compound	space group	theory	result	experimental value
Ba2Cu6GaSi	R-3m, rhombohedral	DFT (r2SCAN)	average QTAIM charge of Ba 1.22 e; average QTAIM charge of Cu -0.32 e; average QTAIM charge of Ga -0.35 e; average QTAIM charge of Si -0.14 e	-
tristrontium tungstate	P21/c, monoclinic	DFT (r2SCAN)	Bader volume averaged over Sr sites 16.6 Å3; Bader volume averaged over W sites 8.6 Å3; Bader volume averaged over O sites 14.9 Å3	-
GaPuCl5	C2/c, monoclinic	r2SCAN+rVV10	electron band mass 1.20 m₀	-
C8H19ClGaN	P-1, triclinic	hybrid DFT (HSE06)	calculated minimum direct band gap 5.97 eV; calculated SOC-corrected band gap 5.97 eV	-
Sc6Mg5Al	Cmmm	DFT (r2SCAN)	average QTAIM charge of Sc 1.03 e; average QTAIM charge of Mg -0.52 e; average QTAIM charge of Al -3.17 e	-
AgSn4Te5	I4/mmm	r2SCAN+rVV10	interband ε_2 at 3 eV 15; interband ε_2 at 5 eV 3.6	-
TeSe	P1, triclinic	GW (G0W0@r2SCAN)	calculated minimum direct band gap 1.02 eV; spectral weight of the quasiparticle peak at the VBM 0.74; quasiparticle residue at the bottom of the conduction band 0.75; calculated SOC-corrected band gap 0.83 eV; calculated direct gap E_g,dir with spin-orbit coupling included 0.87 eV	Se0.5Te0.5 (alloy, P3121): optical gap 0.75 eV (approximate, nominal composition, optical absorption)
BaUCl6	R-3, rhombohedral	hybrid DFT (HSE06)	maximum magnitude of the atomic-sphere moment μ(U) 1.88 μ_B	-
Ba2CoN2	C2/m, monoclinic	DFT (r2SCAN)	electron m* at 18° relative to [101] 0.49 m₀; electron m* at 12° relative to [10−1] 1.1 m₀; electron effective mass along [010] 5.3 m₀	-
GdCu4Al8	I4/mmm, tetragonal	DFT (r2SCAN)	density of states at the Fermi level 0.25 per eV per atom	-
barium indium niobate	P4/mmm, tetragonal	r2SCAN shifted to the HSE06 gap	calculated absorption onset energy minus bandgap 2.64 eV; photon energy at which the direct absorption coefficient reaches 10 μm⁻¹ 4.60 eV; direct contribution to the absorption coefficient at 589 nm 0.00 per μm; maximum theoretical PV efficiency for a 0.5-micrometer-thick absorber (direct absorption only) 0.2 %	-
ScCu4Si2	P42/mnm, tetragonal	DFT (r2SCAN)	ratio of absorption cross-section to particle volume for a small sphere suspended in water at wavelengths of 400 to 700 nm 19 μm²/μm³; ratio of absorption cross-section to particle volume for a small sphere suspended in water at wavelengths of 700 to 1350 nm 5.6 μm²/μm³	-
cesium nitrite	P3121, trigonal	DFT (r2SCAN)	average QTAIM charge of Cs 0.90 e; average QTAIM charge of N 0.46 e; average QTAIM charge of O -0.68 e	-
ilmenite silver antimonate	-	DFT (r2SCAN)	average QTAIM charge of Ag 0.72 e; average QTAIM charge of Sb 3.01 e; average QTAIM charge of O -1.24 e	-
AgAl3	P2/c	DFT (r2SCAN)	intensity reflection coefficient at 450 nm 77 %; intensity reflection coefficient at 550 nm 79 %; intensity reflection coefficient at 633 nm 79 %; intensity reflection coefficient at 650 nm 79 %	-
MnPdTe6	R-3, rhombohedral	r2SCAN+rVV10	electron occupation of the 3d subshell per manganese atom 5.7; centre of gravity of the occupied Mn 3d states with respect to the Fermi energy -3.03 eV; electron occupation of the 4d subshell per palladium atom 9.2; centre of gravity of the occupied Pd 4d states with respect to the Fermi energy -3.80 eV; electron occupation of the 5s subshell per tellurium atom 1.9; centre of gravity of the occupied Te 5s states with respect to the Fermi energy -11.50 eV	-